{"compound": "bare amorphous HfO2 substrate", "system": "Br atom (bonded to Hf of the surface) of reacted HBr (split into Br (on Hf) and H (on O)), adsorbed at an areal density of 0.84/nm²", "method": "HSE06 ΔSCF on r2SCAN+rVV10 geometries", "remark": "its lab check passed, but had no case like this; one small patch, and a learned potential made the glass; other products may be lower", "core-level Br 3d5/2 binding energy (from the vacuum level of the adsorbate-free surface, calibrated to one measured line) [eV]": 73.89}
{"compound": "bare m-ZrO2(-111) surface", "system": "Br atom (bonded to 2 Zr of the surface) of reacted SiBr4 (split into Br3Si (on O and Zr) and Br (on Zr)), adsorbed at an areal density of 0.75/nm²", "method": "PBEsol ΔSCF on r2SCAN+rVV10 geometries", "remark": "its lab check passed, but had no case like this; other products may be lower", "core-level Br 3d5/2 binding energy (from the vacuum level of the adsorbate-free surface, calibrated to one measured line) [eV]": 73.48}
{"compound": "OH/H-terminated Si(100)-(2×1) (one of each per dimer, all OH on the same side of the dimer row)", "system": "Br atom (bonded to Ti; one of 4 alike) of intact adsorbed TiBr4, adsorbed at an areal density of 0.85/nm²", "method": "HSE06 ΔSCF on r2SCAN+rVV10 geometries", "remark": "its lab check passed, but had no case like this; the surface is metastable, as it has a lower form; less sure, as electrons probably drifted into a level that the hole pulls down", "core-level Br 3d5/2 binding energy (from the vacuum level of the adsorbate-free surface, calibrated to one measured line) [eV]": 73.88}
{"compound": "Ru(0001)-(2×2) with 0.25 ML of O in hcp sites", "system": "Br atom (in Br3Ti; bonded to Ti, and to Ru of the surface) of reacted TiBr4 (split into Br3Ti (on O and Ru) and Br (on Ru)), adsorbed at an areal density of 0.99/nm²", "method": "r2SCAN ΔSCF on r2SCAN+rVV10 geometries", "remark": "its lab check passed, but had no case like this; other products may be lower", "core-level Br 3d5/2 binding energy (from the Fermi level, calibrated to one measured line) [eV]": 68.97}
{"compound": "clean In0.5Ga0.5As(110) slab", "system": "Br atom (bonded to In of the surface) of reacted HBr (split into Br (on In) and H (on As)), adsorbed at an areal density of 0.69/nm²", "method": "HSE06 ΔSCF on r2SCAN+rVV10 geometries", "remark": "its lab check passed, but had no case like this; the alloy is an ordered stand-in; other products may be lower", "core-level Br 3d5/2 binding energy (from the vacuum level of the adsorbate-free surface, calibrated to one measured line) [eV]": 72.83}
{"compound": "bare α-Al2O3(0001)", "system": "Br atom (bonded to Ti, and to Al of the surface; Br-Ti 2.77 Å, Br-surface Al 2.39 Å; one of 2 alike) of intact adsorbed TiBr4, coverage 0.73 per nm²", "method": "PBEsol ΔSCF on r2SCAN+rVV10 geometries", "remark": "its lab check passed, but had no case like this; partly dissociated, with a bond stretched by over 18%", "core-level Br 3d5/2 binding energy (from the vacuum level of the adsorbate-free surface, calibrated to one measured line) [eV]": 74.38}